Simulation summary

formula  symmetry  system  method  density of states within about 0.2 eV of the Fermi level [states/eV per atom]
W₂MoSi₆ (1 0 0)  C2/m, monoclinic  thickness t = 11.7 Å  DFT-PBEsol  0.450